Simulation summary

## PH3 on the bare nickel (111) surface, coverage 1.20 per nm², intact
vdW-DF2 results
remark: at best metastable, as a reacted form is lower in r2SCAN+rVV10
shortest bond from adsorbate P to surface Ni: 2.20 Å